Simulation summary

Formula & Space group & Case & Method & Remark & Result \\
\hline
Ta$_{4}$N$_{5}$ & I4/m & solute Be atoms, rich limits set by the pure elements or spontaneous vacancies, ignoring other compounds & r2SCAN meta-GGA & not checked against measurements; this route is in doubt & equilibrium E$_{a}$ for interstitial diffusion from the ground-state site, Ta-rich 4.58 eV; equilibrium E$_{a}$ for interstitial diffusion from the ground-state site, N-rich 6.20 eV \\
Ni$_{3}$Si & Pm-3m & solute Mn atoms, rich limits set by the pure elements or spontaneous vacancies, ignoring other compounds & RPBE on r2SCAN geometries & not checked against measurements & equilibrium E$_{a}$ for interstitial diffusion from the ground-state site, Ni-rich 4.14 eV; equilibrium E$_{a}$ for interstitial diffusion from the ground-state site, Si-rich 4.33 eV \\
RhSi & Pnma & solute Ge atoms, rich limits set by the pure elements or spontaneous vacancies, ignoring other compounds & optB86b-vdW on r2SCAN geometries & not checked against measurements & equilibrium E$_{a}$ for interstitial diffusion from the ground-state site, Rh-rich 4.73 eV; equilibrium E$_{a}$ for interstitial diffusion from the ground-state site, Si-rich 3.17 eV \\
TiSi$_{2}$ & Fddd & solute Cr atoms, rich limits set by the pure elements or spontaneous vacancies, ignoring other compounds & optB86b-vdW on r2SCAN geometries & not checked against measurements; this route is in doubt & equilibrium E$_{a}$ for interstitial diffusion from the ground-state site, Ti-rich 2.21 eV; equilibrium E$_{a}$ for interstitial diffusion from the ground-state site, Si-rich 3.86 eV \\
Mo$_{3}$Si & Pm-3n & solute W atoms, rich limits set by the pure elements or spontaneous vacancies, ignoring other compounds & optB86b-vdW on r2SCAN geometries & not checked against measurements & equilibrium E$_{a}$ for interstitial diffusion from the ground-state site, Mo-rich 8.53 eV; equilibrium E$_{a}$ for interstitial diffusion from the ground-state site, Si-rich 8.94 eV \\
MoC & P-6m2 & solute Mn atoms, rich limits set by the pure elements or spontaneous vacancies, ignoring other compounds & optB86b-vdW on r2SCAN geometries & not checked against measurements & equilibrium E$_{a}$ for interstitial diffusion from the ground-state site, Mo-rich 6.21 eV; equilibrium E$_{a}$ for interstitial diffusion from the ground-state site, C-rich 6.66 eV \\
TaN & P-62m & solute Cu atoms, rich limits set by the pure elements or spontaneous vacancies, ignoring other compounds & RPBE on r2SCAN geometries & not checked against measurements; may not be converged with the cell's size; this route is in doubt & equilibrium E$_{a}$ for interstitial diffusion from the ground-state site, Ta-rich 5.74 eV; equilibrium E$_{a}$ for interstitial diffusion from the ground-state site, N-rich 7.71 eV \\
MoSi$_{2}$ & I4/mmm & solute Cr atoms, rich limits set by the pure elements or spontaneous vacancies, ignoring other compounds & RPBE on r2SCAN geometries & not checked against measurements; may not be converged with the cell's size; this route is in doubt & equilibrium E$_{a}$ for interstitial diffusion from the ground-state site, Mo-rich 5.97 eV; equilibrium E$_{a}$ for interstitial diffusion from the ground-state site, Si-rich 7.35 eV \\
TaC & Fm-3m & solute Sb atoms, rich limits set by the pure elements or spontaneous vacancies, ignoring other compounds & PBEsol on r2SCAN geometries & not checked against measurements & equilibrium E$_{a}$ for interstitial diffusion from the ground-state site, Ta-rich 12.13 eV; equilibrium E$_{a}$ for interstitial diffusion from the ground-state site, C-rich 12.56 eV \\
Nb$_{2}$N & P-31m & solute V atoms, rich limits set by the pure elements or spontaneous vacancies, ignoring other compounds & optB86b-vdW on r2SCAN geometries & not checked against measurements & equilibrium E$_{a}$ for interstitial diffusion from the ground-state site, Nb-rich 5.66 eV; equilibrium E$_{a}$ for interstitial diffusion from the ground-state site, N-rich 7.24 eV \\